Computed values

[ωB97M-V//ωB97X-D3(BJ)] gas-phase ion-pair formation e⁻ + ZnH(NMe2) → ZnH⁺ + NMe2⁻ + e⁻ (remark: not checked against measurements): reaction threshold energy from thermochemistry at 0 K = 10.30 eV
[r2SCAN-D4//ωB97X-D3(BJ)] the gas-phase dissociative electron attachment e⁻ + Ti(MeCp)F3 → Ti(MeCp)F2⁻ + F (remark: not checked against measurements; a ground state's spin is unsure): reaction threshold energy from thermochemistry at 0 K = 5.14 eV
[CCSD(T)//ωB97X-D3(BJ)] the gas-phase ion-pair formation e⁻ + SiH2(NHtBu) → SiH2⁻ + NHtBu⁺ (rearranged) + e⁻ (remark: not checked against measurements): reaction threshold energy from thermochemistry at 0 K = 7.17 eV
[r2SCAN-D4//ωB97X-D3(BJ)] gas-phase ion-pair formation e⁻ + HNEtMe → C2H5⁻ + NHMe⁺ (rearranged) + e⁻, parent molecule: ethylmethylamine (remark: not checked against measurements): reaction threshold energy from thermochemistry at 0 K = 9.69 eV
[r2SCAN-D4//ωB97X-D3(BJ)] gas-phase dissociative electron attachment e⁻ + SnMe3(SiCl3) → SnMe2(SiCl3)⁻ + CH3 (remark: not checked against measurements): reaction threshold energy from thermochemistry at 0 K = 0.08 eV
[PBE0-D3(BJ)//ωB97X-D3(BJ)] dissociative electron attachment to gas-phase GeH2(C2H4) producing GeH2⁻ and C2H4 (remark: not checked against measurements): reaction threshold energy from thermochemistry at 0 K = -0.24 eV
[B2GP-PLYP-D3(BJ)//ωB97X-D3(BJ)] gas-phase dissociative ionization e⁻ + MnCp → Mn⁺ + Cp + 2 e⁻ (remark: not checked against measurements): reaction threshold energy from thermochemistry at 0 K = 9.72 eV
[ωB97M-V//ωB97X-D3(BJ)] dissociative ionization of gaseous IrCl(CO)2 by electron impact to give IrCl(CO) + CO⁺ + 2 e⁻ (remark: not checked against measurements; includes a large, rough spin-orbit shift): reaction threshold energy from thermochemistry at 0 K = 16.46 eV
[B2GP-PLYP-D3(BJ)//ωB97X-D3(BJ)] gas-phase dissociative ionization e⁻ + SiF3(hfac) → SiF2(hfac)⁺ + F + 2 e⁻, hfac: hexafluoroacetylacetonato (remark: not checked against measurements): reaction threshold energy from thermochemistry at 0 K = 12.42 eV
[CCSD(T)//ωB97X-D3(BJ)] the gas-phase dissociative ionization e⁻ + NEtMe → MeN=CH2⁺ + CH3 + 2 e⁻, parent molecule: ethylmethylaminyl radical (remark: not checked against measurements): reaction threshold energy from thermochemistry at 0 K = 10.04 eV
[PBE0-D3(BJ)//ωB97X-D3(BJ)] gas-phase EI fragmentation pathway Ta(SiH3)Cl4 + e⁻ → [TaCl4]⁺ + SiH3 + 2e⁻ (remark: not checked against measurements): reaction threshold energy from thermochemistry at 0 K = 9.02 eV
[B2GP-PLYP-D3(BJ)//ωB97X-D3(BJ)] gas-phase EI fragmentation pathway MnI(CO) + e⁻ → Mn(CO) + I⁺ + 2e⁻ (remark: not checked against measurements; includes a large, rough spin-orbit shift; spin-contaminated; a ligand is only loosely held, with no true bond): reaction threshold energy from thermochemistry at 0 K = 12.76 eV